(110) twin grain boundary in monoclinic ZrO2 by r2SCAN (remark: from thin grains and few k-points, so it can be tenths of an eV off; the two grains' band edges are offset, which narrows the gap; a lower structure may exist) → energy of the highest occupied state relative to the bulk valence-band top 0.02 eV, lowest empty level relative to the bottom of the bulk conduction band 0.20 eV
RP-phase Sr3Hf2O7, (001) film at +2% biaxial strain, space group Cmc21, the ideal Ruddlesden-Popper cell's axes a ≤ b by r2SCAN+rVV10 (remark: this method missed its lab check; the cell is polar, so this may be a frozen ferroelectric's response; r2SCAN+rVV10 missed a lab check of how strain shifts anatase's soft mode) → soft-mode frequency (E ∥ a) 88 cm⁻¹, soft-mode wavenumber along b 88 cm⁻¹, polar soft-mode frequency ωSM along c 142 cm⁻¹, relative contribution of the soft mode to the lattice dielectric constant along a 0.46, soft-mode fraction of the ionic dielectric tensor component ε_ion,bb 0.46, soft-mode dielectric strength normalised to the sum over all polar phonons (E ∥ c) 0.22
beta-Ga2O3, complex of F replacing O and a Ga vacancy, charge +1, spin 3/2, on the Ga site with 4 O at a mean 1.84 Å and the O site with 3 Ga at a mean 1.91 Å, about Cs symmetry, nucleus: O with 2 Ga at 1.87 to 1.99 Å, with the most spin, mean of 2 alike by HSE06 (remark: the ground state is unsure) → isotropic hyperfine parameter a for ¹⁷O -18.2 MHz, ¹⁷O anisotropic hfi parameter (A∥ − a)/2 -43.7 MHz, ¹⁷O quadrupole coupling constant -13.3 MHz, η 0.55, Voronoi atomic spin population ρ 0.890 electrons, spin-up minus spin-down s occupation in the atom's PAW sphere 0.013 electrons
the gas-phase dissociation CoCl2Br → CoClBr + Cl by ωB97M-V//ωB97X-D3(BJ) (remark: not checked against measurements) → bond strength (BDE, 0 K) 1.63 eV
β-Si3N4, Ti interstitial defect, net spin 2 μB at charge 0 and 1 μB at charge -1, in a metastable form at charge 0 by r2SCAN + one-dimensional multiphonon theory with HSE06 coupling (remark: one charge is never the lowest (negative U); from an extrapolated curve; other routes probably dominate; such values missed their lab check badly, and real capture can be far faster) → direct non-radiative multiphonon capture cross-section for holes at 300 K, defect initially in charge state -1 3.4e-22 cm²
vacant O site with SH introduced, near the interface of amorphous HfO2 on amorphous In2O3, 0.6 Å into the amorphous In2O3 from interface 1 by HISS (remark: one site in one model; a metastable level in HSE06; the glass itself may hold the carrier; the passivant doesn't stay bonded at the defect; the same calculation in HSE06 missed its lab check) → +2/+1 trap level above the valence band edge of amorphous In2O3 0.99 eV
amorphous InGaZnO4, In atom (with a share of the trapped electrons; neighbours O at 2.14, 2.18, 2.30 and 2.32 Å; nearest metal Ga at 2.61 Å; 1.52 Å from the defect) at an O vacancy holding one H (charge -1; as H on metal; the missing O was bonded to 1 In, 1 Ga and 1 Zn; nearest metals In at 1.5 Å, Ga at 1.6 Å, Ga at 2.6 Å, Ga at 3.5 Å and Ga at 3.6 Å) by r2SCAN (remark: such values missed their lab check, which had only other elements; a learned potential made the glass; the structure isn't a minimum in HSE06; metals trap two of the electrons, and in HSE06 such forms are almost never as stable as charge +1) → ¹¹⁵In C_Q -272 MHz, quadrupole asymmetry parameter η 0.55
rearranged form of amorphous SiO2 with OH, recoil ejection of O from the surface, kick along the outward normal to the O atom, which has 2 O-Si bonds to the surface and lies 1.59 Å below the highest atom, 1.45 nm² cell at 0 K by HSE06 on r2SCAN geometries (remark: not checked against measurements; a learned potential made the glass) → E_removal (neutral O to infinite separation, unrelaxed) 9.09 eV
gaseous TeOF3, name: trifluorooxotellurium by B2GP-PLYP-D3(BJ)//ωB97X-D3(BJ) (remark: not checked against measurements) → ionization energy without geometry relaxation 12.59 eV, VEA 3.76 eV, anion VDE 5.68 eV
Ta5Ge3B in P6_3/mcm, #193, r2SCAN structure by PBEsol → ρ₀λ product along a (constant mean free path approximation) 19.2 ×10⁻¹⁶ Ω m², c-axis ρ₀λ figure of merit in the constant-mean-free-path approximation 12.3 ×10⁻¹⁶ Ω m², resistivity scaling figure of merit ρλ (constant-λ approximation, from orientation-averaged σ) 16.1 ×10⁻¹⁶ Ω m²
Ta(N(CH3)2)4(NH) adsorbed on N-terminated ε-TaN(10-11) by r2SCAN+rVV10//rev-vdW-DF2 (remark: the same calculation in rev-vdW-DF2 missed its lab check; some starts fell apart, so it may be short-lived) → formation energy referenced to solid Ta and gas-phase CH4, NH3 and H2 2.46 eV
CoSi2 in Fm-3m, #225, vacancy-assisted Mg migration, on Si's site, paired with a vacancy of Si by r2SCAN (remark: not checked against measurements; the host rearranges differently round the pair and the lone vacancy) → Eb(solute–vacancy), with Eb > 0 for attraction 0.41 eV
3-atom W cluster on the bare TiC(100) surface by r2SCAN+rVV10 (remark: this method missed its lab check; reactions weren't searched for, so a lower one may exist) → energy of the surface-bond-breaking configuration relative to the lowest-energy intact configuration -0.44 eV
gas-phase dissociation InCl(OiPr)⁺ → InCl + OiPr⁺ (rearranged) by ωB97M-V//ωB97X-D3(BJ) (remark: not checked against measurements; the ion is at best metastable) → dissociation energy at 0 K -0.78 eV
Si(110) surface with all other surface sites capped by H, reaction Ge2H5* → GeH* + GeH4(g) (elimination from an adsorbed fragment; the group's GeH3 leaves with one of its own H atoms) at two bonded surface atoms (Si-Ge2H5 and Si-H), 1.25 nm² cell by HSE06-D3(BJ)//r2SCAN+rVV10 (remark: not checked against measurements) → activation energy barrier (Ea) 1.60 eV, backward barrier from the adsorbed products 0.27 eV, overall reaction barrier, maximum energy rise from any state to a subsequent state, including product desorption 1.74 eV
zincblende SiGe in F-43m, #216, B interstitial defect, an ordered alloy, charge 0, spin 1/2, about Cs symmetry, nucleus: Si with 4 Ge at 2.32 to 2.41 Å, 2.32 Å from the atom with the most spin, mean of 2 alike by HSE06 (remark: this charge is never the stable one; the isotropic part lacks core polarization) → eigenvalue of A(²⁹Si) closest to zero -18.0 MHz, middle principal silicon-29 HFC value by magnitude -19.4 MHz, ²⁹Si principal hyperfine coupling constant of largest magnitude -24.4 MHz
clean Ru(0001) single-crystal surface, ordered monolayer of the sulfonic acid C18H38O3S (R-SO3H → RSO3* + ½ H2, R = octadecyl), 4.54 molecules per nm², 2 per cell by BEEF-vdW on rev-vdW-DF2 geometries (remark: this kind of calculation missed its lab check; such changes were mostly too negative) → Φ_coated − Φ_uncoated -2.78 eV
the gas-phase dissociation TeCl(NMe2)⁻ → Te(NMe2)⁻ + Cl by ωB97M-V//ωB97X-D3(BJ) (remark: not checked against measurements) → dissociation energy at 0 K 2.64 eV
gas-phase dissociative electron attachment e⁻ + ZrCpMe3 → ZrMe3 + Cp⁻ by r2SCAN-D4//ωB97X-D3(BJ) (remark: not checked against measurements) → thermodynamic threshold (T = 0 K) 2.51 eV
bare Mo(110), C atom (bonded to 3 H and C) of intact adsorbed EtOH, coverage 0.89 per nm² by RPBE ΔSCF on r2SCAN+rVV10 geometries → BE(C 1s) relative to the Fermi edge with single-line experimental calibration 285.65 eV
a-SiOₓ (x = 1.75, Si40O70 model), reaction Si-O + HF → Si-F + H-O of one molecule with one Si-O bond, at one 1.62 Å bond picked as typical, with the attacked Si bonded to 4 O, and the leaving O to 2 Si at an angle of 135° to the bond by PBE0-D3(BJ) on r2SCAN+rVV10 geometries (remark: the glass is a bond-switching model; the attacked bond doesn't fully break) → calculated HOMO–LUMO gap of the product cell at Γ 6.76 eV
one Ru atom on free-standing monolayer h-BN with a single B vacancy, at 2% biaxial tension by r2SCAN+rVV10 (remark: this method missed its lab check) → adsorption energy at the most stable site, relative to the isolated atom (positive = bound) 8.80 eV, transition-state energy relative to the isolated atom, for passage through the sheet -7.22 eV, energy relative to bulk Ru at its deepest site -2.13 eV, energy of the penetration transition state referenced to bulk Ru -0.55 eV, energy at the most stable site relative to an adatom on the pristine sheet -7.72 eV, energy of the penetration transition state referenced to the adatom on the pristine sheet -6.15 eV
tetragonal (P42/nmc) Hf0.5Zr0.5O2 with Ge on 6.25% of the cation sites, clamped to the polar phase's (001) plane at -2% biaxial strain, in its own lowest orientation, one quasi-random Hf15Zr15Ge2O64 cell by HSE06 on r2SCAN+rVV10 geometries (remark: the same calculation in r2SCAN+rVV10 missed its lab check) → total energy difference with respect to the Pca2_1 ferroelectric film -1.8 meV per formula unit
wurtzite AlN with Zn on 12.5% of the cation sites and Si on 12.5% of the cation sites, stress-free, one quasi-random Al36Zn6Si6N48 cell, single domain by LDA (remark: not checked against measurements) → stiffness coefficient C11 381 GPa, stiffness coefficient C12 142 GPa, stiffness coefficient C13 113 GPa, stiffness coefficient C33 375 GPa, stiffness coefficient C44 106 GPa
gaseous GeH3(OiPr), name: isopropoxygermane by ωB97M-V//ωB97X-D3(BJ) (remark: not checked against measurements; the ion is at best metastable) → electron affinity E(optimized neutral) − E(optimized anion) -0.63 eV, anion VDE 1.24 eV
4H-SiC in P63mc, As on Si's site next to N on C's site, 4H polytype, charge +1, spin 1/2, on the hexagonal site of C and the quasi-cubic site of Si, about Cs symmetry, nucleus: Si with 4 C at 1.88 Å, 3.03 Å from the atom with the most spin by HSE06 (remark: the isotropic part lacks core polarization) → eigenvalue of A(²⁹Si) closest to zero -16.5 MHz, middle principal silicon-29 HFC value by magnitude -17.3 MHz, ²⁹Si principal hyperfine coupling constant of largest magnitude -22.6 MHz
one adsorbed Ti atom on an Ni(111) substrate by transition-state theory on RPBE (remark: the same calculation in r2SCAN+rVV10 missed its lab check on barriers) → adatom hop rate per path along the easy diffusion direction at 25 °C 2.8e+10 s⁻¹, adatom hop rate per path along the easy diffusion direction at 100 °C 7.1e+10 s⁻¹
amorphous mixed oxide of indium, gallium and zinc in the atomic proportions 10:1:1, O atom (bonded to 4 In; 3.11 Å from the defect) at an O vacancy (charge 0; the missing O was bonded to 4 In; nearest metals In at 1.7 Å, In at 2.3 Å, In at 2.6 Å, In at 2.7 Å and Ga at 3.4 Å) by r2SCAN (remark: not checked against measurements; a learned potential made the glass; it may ionize in a larger cell; with the core hole its sign may differ) → O 1s BE shift (initial state only) vs. mean O BE of the defect-free film 0.18 eV, defect-induced initial-state shift in the O 1s binding energy of the same atom -0.03 eV
gas-phase reaction BMe2(OtBu) → BMe2 + OtBu by ωB97M-V//PBE0-D3(BJ) (remark: not checked against measurements) → reaction enthalpy for bond cleavage at 298 K 565.8 kJ mol⁻¹, Gibbs free energy of reaction at 298 K and 1 bar 509 kJ mol⁻¹, Gibbs free energy of reaction at 500 K and 1 bar 468 kJ mol⁻¹, Gibbs free energy of reaction at 700 K and 1 bar 429 kJ mol⁻¹
aqueous reaction HOOCCOOH + Sn(OH)2(CH3)(OSn(OH)2(CH3)) → Sn(OH)3(CH3) + Sn(OH)2(CH3)(OC(O)(C(O)(OH))), undissociated molecules at 1 mol/L in pure water, no explicit solvent by DLPNO-CCSD(T)/CBS//B3LYP-D4 plus ωB97M-V/SMD solvation (remark: checked against only a few measurements) → free energy of reaction ΔGr (T = 25 °C) -20.9 kJ mol⁻¹
gas-phase dissociative ionization e⁻ + Sb2 → Sb⁺ + Sb + 2 e⁻, parent molecule: diantimony by ωB97M-V//ωB97X-D3(BJ) (remark: not checked against measurements; an atom's spin-orbit lowering may be too small) → thermodynamic threshold (T = 0 K) 11.10 eV
amorphous In-Ga-Zn oxide (In:Ga:Zn = 2:1:3), O atom (neighbours Zn at 1.95 Å (which has 3 O), Zn at 1.96 Å (4 O), In at 2.18 Å (4 O); 2.54 Å from the defect) at an O vacancy (charge +1; the missing O was bonded to 1 In and 2 Zn; nearest metals Zn at 1.5 Å, In at 2.0 Å, Zn at 2.6 Å, Zn at 3.3 Å and Zn at 3.4 Å) by LAK on r2SCAN geometries (remark: a learned potential made the glass; it may ionize in a larger cell; this form is never the stable one in HSE06) → s-like net spin within the atom's PAW radius 0.013 electrons, p-orbital spin population in the atom's PAW sphere 0.108 electrons